First-principles data

Compound	System	Theory	Remark	Result
initially bare Ag(111), after adsorbing 10.4 I per nm²	reaction I(g) → I(surface), 0.86 nm² cell	rev-vdW-DF2//r2SCAN+rVV10	r2SCAN+rVV10 missed its lab check; a rebuilt layer, which a real surface needn't reach	integral reaction energy at this coverage, averaged from zero coverage -2.12 eV
copper (100) surface, bare before adsorption, with 3.9 × 10¹⁴ H atoms/cm² adsorbed	reaction 1/2 H2(g) → H(surface), 1.01 nm^2 surface supercell	r2SCAN+rVV10	this method missed its lab check	integral reaction energy at this coverage, averaged from zero coverage -0.26 eV; interval-averaged reaction energy (coverage from 1.0/nm² to the current coverage) -0.25 eV
initially bare InP(110), after adsorbing 1.4 F per nm²	reaction HF(g) → F(surface) + 1/2 H2(g), 1.47 nm² cell	HSE06//r2SCAN+rVV10	r2SCAN+rVV10 missed its lab check on metals	integral reaction energy at this coverage, averaged from zero coverage -0.10 eV
hydroxylated anatase TiO2 (001) surface, terminal OH density 4.7 nm⁻², following replacement of 3.1 OH nm⁻² by Br	reaction OH(surface) + HBr(g) → Br(surface) + H2O(g), 1.28 nm^2 surface supercell	rev-vdW-DF2//r2SCAN+rVV10	not checked against measurements	integral reaction energy at this coverage, averaged from zero coverage -0.06 eV; interval-averaged reaction energy (coverage from 1.6/nm² to the current coverage) -0.04 eV
ruthenium (0001) surface, bare before adsorption, with 7.9 × 10¹⁴ Br atoms/cm² adsorbed	reaction Br(g) → Br(surface), 0.76 nm^2 surface supercell	rev-vdW-DF2//r2SCAN+rVV10	r2SCAN+rVV10 missed its lab check	integral reaction energy at this coverage, averaged from zero coverage -3.25 eV
hydroxylated monoclinic ZrO2 (-111) slab, 4.5 bridging OH per nm², 1.5 OH per nm² replaced by Cl	reaction OH(surface) + 1/2 Cl2(g) → Cl(surface) + 1/2 O2(g) + 1/2 H2(g), 1.33 nm^2 surface supercell	r2SCAN+rVV10	not checked against measurements	integral reaction energy at this coverage, averaged from zero coverage 0.90 eV
originally pristine α-quartz SiO2(0001) siloxane surface that has adsorbed 4.9 HF per square nanometer	reaction HF(g) → HF(surface, split or whole), 1.44 nm^2 surface supercell	rev-vdW-DF2//r2SCAN+rVV10	not checked against measurements; a rebuilt layer, which a real surface needn't reach	integral reaction energy at this coverage, averaged from zero coverage -1.34 eV; interval-averaged reaction energy (coverage from 3.5/nm² to the current coverage) -1.52 eV
Cl-passivated Si(111) slab, one Cl per top Si atom, with 10.4 Cl per square nanometre adsorbed on it	reaction HCl(g) → Cl(surface) + 1/2 H2(g), 1.15 nm^2 surface supercell	rev-vdW-DF2//r2SCAN+rVV10	r2SCAN+rVV10 missed its lab check on metals; a rebuilt layer, which a real surface needn't reach	integral reaction energy at this coverage, averaged from zero coverage -0.51 eV
initially clean amorphous InGaZnO4 with 3.4 O atoms per nm² each replaced by 2 F	reaction O(surface) + 2 HF(g) → 2 F(surface) + H2O(g), 1.16 nm^2 surface supercell	HSE06//r2SCAN+rVV10	not checked against measurements; a rebuilt layer, which a real surface needn't reach; one patch of a glass that a learned potential made	integral reaction energy at this coverage, averaged from zero coverage -1.75 eV; interval-averaged reaction energy (coverage from 1.7/nm² to the current coverage) -1.67 eV
F-substituted hydroxylated α-Al2O3(0001), initially 15.3 bridging OH per nm², with 10.2 per nm² of them replaced by F	reaction OH(surface) + HF(g) → F(surface) + H2O(g), 1.37 nm^2 surface supercell	r2SCAN+rVV10	not checked against measurements	integral reaction energy at this coverage, averaged from zero coverage -0.55 eV; interval-averaged reaction energy (coverage from 5.1/nm² to the current coverage) -0.41 eV
reconstructed, F-bearing fluorinated wurtzite ZnO(10-10) after substitution of F for O (3.0 O sites per nm², 2 F per site)	reaction O(surface) + 2 HF(g) → 2 F(surface) + H2O(g), 1.34 nm^2 surface supercell	r2SCAN+rVV10	not checked against measurements; a rebuilt layer, which a real surface needn't reach	integral reaction energy at this coverage, averaged from zero coverage -1.59 eV; interval-averaged reaction energy (coverage from 2.2/nm² to the current coverage) -1.58 eV
initially bare RuAl(110), after adsorbing 8.0 S per nm²	reaction H2S(g) → S(surface) + H2(g), 1.00 nm² cell	rev-vdW-DF2//r2SCAN+rVV10	r2SCAN+rVV10 missed its lab check; r2SCAN+rVV10's magnetism here may be an artefact	integral reaction energy at this coverage, averaged from zero coverage -1.93 eV
initially bare monoclinic HfO2 (-111) surface at a HBr coverage of 5.3 nm⁻²	reaction HBr(g) → HBr(surface, split or whole), 1.31 nm^2 surface supercell	rev-vdW-DF2//r2SCAN+rVV10	not checked against measurements; a rebuilt layer, which a real surface needn't reach	integral reaction energy at this coverage, averaged from zero coverage -1.44 eV; interval-averaged reaction energy (coverage from 3.1/nm² to the current coverage) -0.97 eV
initially bare Mo(110), after adsorbing 1.2 Br per nm²	reaction HBr(g) → Br(surface) + 1/2 H2(g), 0.84 nm² cell	RPBE//r2SCAN+rVV10	r2SCAN+rVV10 missed its lab check	integral reaction energy at this coverage, averaged from zero coverage -1.86 eV
nickel (111) surface, bare before adsorption, with 4.8 × 10¹⁴ Cl atoms/cm² adsorbed	reaction HCl(g) → Cl(surface) + 1/2 H2(g), 0.62 nm^2 surface supercell	r2SCAN+rVV10	this method missed its lab check; its electronic state is in doubt	integral reaction energy at this coverage, averaged from zero coverage -1.62 eV
AlN(10-10) (initially clean) + 9.7 HF(ads) per nm²	reaction HF(g) → HF(surface, split or whole), 0.93 nm^2 surface supercell	HSE06//r2SCAN+rVV10	not checked against measurements; a rebuilt layer, which a real surface needn't reach	integral reaction energy at this coverage, averaged from zero coverage -2.59 eV; interval-averaged reaction energy (coverage from 6.5/nm² to the current coverage) -0.89 eV